Q: What does r2SCAN give for CsH4Na2Rb (Cmc21)?
A: The density is 2.35 g/cm³, the energy above competing phases is 45 meV/atom and the cohesive energy is 1.84 eV/atom.